[DFT (PBEsol)] Pd2Se3, neutral Pd antisite on the Se site (3-fold site) in a sheet, periodic cell with 20 atoms (remark: doubtful): ionization potential (IP) = 4.68 eV
[HSE06 hybrid DFT] Ga4AlP4Sb [Cm], (010) surface, 3.9 Å film: ionization potential (IP) = 5.91 eV
[HSE06 hybrid DFT] Li4OBr2(100) [I4/mmm], 7.8 Å thick film: ionization potential (IP) = 6.77 eV
[HSE06+D3] Hf2S3Se [P21/m], 2D form, number of layers: 1: ionization potential (IP) = 6.63 eV
[HSE06 hybrid DFT] Pb2RuBiO6, (001) film, about 8 Å thick (on the ordered crystal's own axes), with Sr for the outermost Pb: ionization potential (IP) = 3.93 eV
[HSE06 hybrid DFT] CrSCl [P3m1], 2D form, 2L (remark: doubtful): ionization potential (IP) = 7.86 eV
[rev-vdW-DF2] CdCl2-type CdBr2 [R-3m], sheet, 3 layers: ionization potential (IP) = 7.35 eV
[r2SCAN meta-GGA] InGa3Al2N6(100) [C2], 14.4 Å thick film: ionization potential (IP) = 5.91 eV
[DFT (PBEsol)] YInSe3(11-20) [R3c], 10.6 Å thick film: ionization potential (IP) = 5.96 eV
[HSE06 hybrid DFT] WV2O6 [P42/mnm], (100) surface, 7.0 Å film (remark: doubtful: the run may have ended in a false, metastable or unconverged electronic or spin state): ionization potential (IP) = 6.55 eV
[DFT-LDA] YInGaN3 [P21], (100) surface, 10.6 Å film: ionization potential (IP) = 5.99 eV
[MGGAC] Ga2AlAsSe3(010) [Cm], 3.9 Å thick film: ionization potential (IP) = 6.66 eV